DFT results

Calculations on N₇Ti₆Zr (I4/mmm, no. 139) with PBEsol yield a DOS near E_F (about ±0.4 eV) of 0.408 states/eV per atom, a Voigt–Reuss–Hill shear modulus of 193.1 GPa, an E_Hill of 473.3 GPa, a single-crystal elastic constant C11 of 535.5 GPa, a single-crystal elastic constant C12 of 207.5 GPa and a single-crystal elastic constant C13 of 120.7 GPa.
Calculations on the (11-20) BaO₃Pd surface (P6₃mc, no. 186) (film thickness 5.7 Å) with HISS yield an ionization energy of 6.48 eV.